{"formula": "K4Br3F", "sg": "Pm-3m", "xc": "DFT-PBEsol", "Debye temperature from elastic constants [K]": 192.3}
{"formula": "ordered InP0.5Sb0.5", "sg": "R-3m", "xc": "DFT-r2SCAN", "Debye temperature from elastic constants [K]": 232.3}